Computed values

thallium difluorophosphate (space group Cmcm, #63) | r2SCAN+rVV10 shifted to the HSE06 gap | refractive index at long wavelengths: 1.68 | electronic permittivity: 2.84 | refractive index at 589 nm: 1.71 | birefringence at long wavelengths: 0.080 | birefringence at 589 nm: 0.086 | Abbe number: 40
rocksalt magnesium telluride | r2SCAN+rVV10 | electron density of states mass: 0.53 m_e | effective density of conduction states at 300 K: 9.6e+18 per cm³ | distance to the next conduction band: 2.46 eV | hole mass: 0.58 m_e | hole density of states mass: 4.1 m_e | effective density of valence states at 300 K: 2.1e+20 per cm³
Pd7Al2Si2 (space group Imm2, #44) | DFT (r2SCAN) | plasma frequency: 3.80 eV | rms Fermi velocity: 6.11 ×10⁵ m/s | resistivity times mean free path: 22.5 ×10⁻¹⁶ Ω m² | lowest plasma frequency: 3.16 eV | highest plasma frequency: 4.44 eV | resistivity times mean free path along best axis: 16.0 ×10⁻¹⁶ Ω m²
Sc2IrPt3Sn4 (space group P-4m2, #115) | DFT (r2SCAN) | field gradient Vzz (Sc): 1.03 ×10²¹ V/m² | field gradient's asymmetry (Sc): 0.29 | quadrupole coupling size (Sc): 5.50 MHz | highest NQR line (Sc): 1.17 MHz
BiMnSnO6 (space group Pc, #7) | r2SCAN+U | elastic constant (C46): -14.3 GPa
KCd4AsP2 (space group R-3m, #166) | r2SCAN+rVV10 | calculated band gap: 0.28 eV
C13H15ClO7 (space group P1, #1) | r2SCAN+rVV10 shifted to the HSE06 gap | refractive index at long wavelengths: 1.79 | electronic permittivity: 3.22 | refractive index at 589 nm: 1.88 | birefringence at long wavelengths: 0.441 | birefringence at 589 nm: 0.570 | Abbe number: 10
La6NiGe2 (space group P-62m, #189) | DFT (r2SCAN) | mean interband ε2 from 800 to 2500 nm: 46
Ba3Pd4Bi4 (space group Immm, #71) | r2SCAN+rVV10 | absorption of a small sphere in water (400 to 700 nm): 21 μm²/μm³ | absorption of a small sphere in water (700 to 1350 nm): 8.4 μm²/μm³
As8Te3 (space group R-3m) | r2SCAN+rVV10 | interband ε2 (0.5 eV): 36 | interband ε2 (0.75 eV): 45 | interband ε2 (1 eV): 46 | interband ε2 (1.25 eV): 54 | interband ε2 (1.5 eV): 46 | interband ε2 (2 eV): 44
Sc6ZnSb2 (space group P-62m, #189) | DFT (r2SCAN) | states at the Fermi level per eV per atom of its element (Sc 3d): 0.68 | states at the Fermi level per eV per atom of its element (Zn 3d): 0.019 | states at the Fermi level per eV per atom of its element (Sb 5s): 0.003 | states at the Fermi level per eV per atom of its element (Sb 5p): 0.068
ZnIn4Ga (space group I422, #97) | DFT (r2SCAN) | plasma frequency: 8.26 eV | rms Fermi velocity: 12.2 ×10⁵ m/s | resistivity times mean free path: 9.21 ×10⁻¹⁶ Ω m² | lowest plasma frequency: 8.21 eV | highest plasma frequency: 8.36 eV | resistivity times mean free path along best axis: 9.10 ×10⁻¹⁶ Ω m²
ScMn6Al6 (space group Imm2, #44) | DFT (r2SCAN) | shear modulus: 79.2 GPa | Young's modulus: 184 GPa | Poisson ratio: 0.16 | density: 4.54 g/cm³ | hydrostatic bulk modulus: 91.1 GPa | universal anisotropy index: 0.14
ErPtAs (space group P63/mmc, #194) | DFT (r2SCAN) | states at the Fermi level per eV per atom of its element (Er 5d): 0.31 | states at the Fermi level per eV per atom of its element (Pt 5d): 0.086 | states at the Fermi level per eV per atom of its element (As 4s): 0.010 | states at the Fermi level per eV per atom of its element (As 4p): 0.097
SrCrNpO6 (space group P-31c, #163) | DFT (r2SCAN) | magnetic moment: 0.33 μB per atom
Cu3Ag (space group C2/m) | DFT (r2SCAN) | electrons per atom (filled shells, Cu 3d): 9.8 | band centre from the Fermi level (filled shells, Cu 3d): -2.80 eV | electrons per atom (filled shells, Ag 4d): 9.8 | band centre from the Fermi level (filled shells, Ag 4d): -5.34 eV